First-principles data

r2SCAN+rVV10 predicts that a free-standing (-101) film of 8 cation layers cut from monoclinic (P21/c) ZrO2 (with 3 NH3 taken up on each face per 35 Å² cell) (remark: not checked against measurements) has an average metal–OH bond length of surface μ_1-OH of 2.15 Å and a mean net Bader charge of OH attached to 1 cation at the surface of -0.73 e.